DFT results

| Crystal | Symmetry | Functional | Remark | Formation energy [eV/atom] |
|---|---|---|---|---|
| hexagonal Ni3AuCu2 | P6/mmm | DFT-PBEsol | - | 0.3 |
| orthorhombic Au2CdSiSe4 | Pmn21 | r2SCAN+D4 | doubtful: it includes the strain energy of another functional's geometry | -0.3 |
| tetragonal K5PtAuO2 | P4/mmm | DFT (LDA) | doubtful: it includes the strain energy of another functional's geometry | -0.8 |
| MgZn3Hf4N8 | C2 | TM | doubtful: it includes the strain energy of another functional's geometry | -1.0 |
| monoclinic MnV2S6 | C2/m | r2SCAN+D3(BJ) | doubtful: it includes the strain energy of another functional's geometry | -1.0 |
| PbGeS3 | P-31m | r2SCAN+rVV10 | - | -0.4 |
| orthorhombic Ti2MoGe2Si4 | C222 | PET-OMAD-S (machine-learned potential) | - | -0.5 |
| Hf3TiRh4Si4 | Cm | DFT-r2SCAN | - | -1.1 |
| MgCu2I4 | I-42m | MACE-MPA-0+D3(BJ) (machine-learned potential) | - | -0.7 |
| tetragonal HfFeSi | P4/nmm | optB88-vdW | doubtful: it includes the strain energy of another functional's geometry | -0.7 |
| monoclinic SrTeO3 | P21/c | MS2 | doubtful: it includes the strain energy of another functional's geometry | -2.1 |
| trigonal ordered LiTaSe0.5Te1.5 | P3m1 | MACE-MPA-0 (machine-learned potential) | - | -0.6 |
| trigonal Ag3LaAs2 | P-3m1 | DFT-r2SCAN | - | -0.6 |
| monoclinic Ni2Cu5 | C2/c | DFT-r2SCAN | - | 0.0 |
| tetragonal Pt3Pd5 | I-4m2 | DFT-HSE06 | doubtful: it includes the strain energy of another functional's geometry | 0.0 |
| orthorhombic CrAs2 | Pnn2 | DFT-PBEsol | - | -0.1 |